Cs2PbSbH in P21/m, (010) facet, 9.3 Å slab | HSE06 | theoretical Eg: 0.40 eV
RuPdGa2 in P4/mmm, (110) facet, 8.6 Å slab | HSEsol | theoretical Eg: 0.00 eV
TaTiNb2Zn12 in I4/mmm | HSEsol | theoretical Eg: 0.00 eV
double perovskite La2ZnPtO6, (010) facet, 5.7 Å slab | HISS | theoretical Eg: 1.45 eV
Au3Mg2Cu2 in I4mm | HSE06 | theoretical Eg: 0.00 eV
SrCuGe in I41md, (110) facet, 6.1 Å slab | vdW-DF3-opt1 | theoretical Eg: 0.00 eV
SrMg2Pt in Cmcm, (001) surface, 16.2 Å film | HSE06 | theoretical Eg: 0.00 eV
TiRh3 in P63/mmc, (0001) facet, 10.8 Å slab | HSE06 | theoretical Eg: 0.00 eV [observed: bulk TiRh3 (Pm-3m): band gap = 0 eV (a metal, no gap)]
TaNbSnO6 in C2 | PBEsol | theoretical Eg: 1.90 eV
KHBr2 in I4/mcm, (100) facet, 14.5 Å slab | HISS+SOC | theoretical Eg: 5.93 eV
NbTi5C6 in C2/m | r²SCAN+SOC | theoretical Eg: 0.00 eV
CrAl in P4/nmm, (001) facet, 11.6 Å slab | LDA | theoretical Eg: 0.00 eV
HfTaSnSe6 in Cm, 2D form, 1 ML | HSE06+D3(BJ) | theoretical Eg: 0.00 eV
LiTbSe2 in R-3m | HISS | theoretical Eg: 2.42 eV
FeMoCo16 in C2/m | HSE06 | theoretical Eg: 0.00 eV
Sc3AsS2 in P-3m1, (10-10) facet, 6.4 Å slab | LDA | theoretical Eg: 0.00 eV
MoIr5 in C2/m | HSE12+SOC | theoretical Eg: 0.00 eV
Cs2UO4 in I4/mmm, (100) facet, 6.6 Å slab | r2SCAN | theoretical Eg: 0.70 eV
Co2Pd3 in R-3m | N12 | theoretical Eg: 0.00 eV
NaLuSe2 in R-3m, (11-20) surface, 8.0 Å film | sX-LDA | theoretical Eg: 2.65 eV
SnZnTe2 in P63mc, sheet, 1 layer | GW (G₀W₀@r²SCAN) | theoretical Eg: 2.14 eV
Mn6CN2 in P-31m, (11-20) facet, 7.1 Å slab | HSE06 | theoretical Eg: 0.00 eV
Fe6CoPt2Ni in P4mm, (110) facet, 5.8 Å slab | HSEsol | theoretical Eg: 0.00 eV
LiBeAs in P63mc, (11-20) surface, 9.6 Å film | HSE06 | theoretical Eg: 1.28 eV
ordered W0.5Mo0.5 in P4/nmm, (100) facet, 11.1 Å slab | HSE06 | theoretical Eg: 0.00 eV
Bi2O2S in Pnnm, (001) facet, 5.7 Å slab | LDA (remark: doubtful: the gap is so narrow that the bands may be crossed or inverted) | theoretical Eg: 0.13 eV
Y5AuSe4 in I4/m, (100) surface, 18.1 Å film | PBEsol | theoretical Eg: 0.00 eV
ScZr4N5 in I4/m, (110) facet, 10.1 Å slab | HSE06 | theoretical Eg: 0.00 eV
Pt2NiIn4 in R-3m, (10-11) facet, 3.6 Å slab | BEEF-vdW | theoretical Eg: 0.00 eV
Zr3Fe2Ir in P4/mmm, (110) surface, 6.8 Å film | HISS | theoretical Eg: 0.00 eV
V, (111)-oriented film, roughly 8 angstroms thick | LDA | theoretical Eg: 0.00 eV
LuTlPo2 in R-3m, (11-20) facet, 6.6 Å slab | HSE06 | theoretical Eg: 1.02 eV